DFT results

- spinel CdY2Se4, sheared by +2.25% between the [110] and [001] axes: PBEsol electron effective mass m* 0.14 m_0
- cobalt chloride in P-3m1, trigonal, at the lattice parameters of CoBr2: r2SCAN+rVV10 (remark: doubtful) electron effective mass m* 5.80 m_0
- ordered GaTe0.25Se0.5S0.25 in Cm, monoclinic, (001)-plane biaxial strain: +2.4%, cell clamped out of plane: LDA (remark: doubtful: the gap is so narrow that the bands may be inverted) electron effective mass m* 0.17 m_0
- Ga2B2N3As in Pmm2, orthorhombic, external pressure of 2 GPa: r²SCAN electron effective mass m* 0.33 m_0
- ordered AlP0.5As0.5 in R3m, rhombohedral: r2SCAN+D4 electron effective mass m* 0.32 m_0
- ordered Ga0.2Al0.8P in Cm, monoclinic, (001)-plane biaxial strain: +2%: PBEsol electron effective mass m* 0.35 m_0
- SnSi5Ge6 in C2, monoclinic, (010)-plane biaxial strain: -2%: PBEsol (remark: doubtful: the gap is so narrow that the bands may be inverted) electron effective mass m* 0.25 m_0
- ordered Sn0.2Si0.8C in I-4m2, tetragonal, sheared by +5.4% between the [100] and [001] axes: PBEsol+D3 electron effective mass m* 0.29 m_0